- model structure 3 for the SiO2-on-Si(001) system, Si atom (bonded to 3 O at 1.61 to 1.65 Å and 1 Si at 2.53 Å; 1.3 Å from the defect's centre; 5.6 Å into the amorphous SiO2 from the other interface) at an O vacancy (charge 0; 5.6 Å into the amorphous SiO2 from the interface) in a stack: PBEsol ΔSCF on HSE06 geometries (remark: atoms' shifts narrowly missed their lab check; one small model of the interface; the frozen core made Si's shifts 12% too large in test molecules; includes this model's interface dipole) Si 2p XPS chemical shift from the mean binding energy inside the defect-free silicon 3.42 eV, initial-state (IS) core-level shift ΔE_IS of Si 2p, with the mean binding energy inside the defect-free silicon taken as zero 1.65 eV, final-state relaxation part of the Si 2p chemical shift vs. the average line inside defect-free silicon 1.77 eV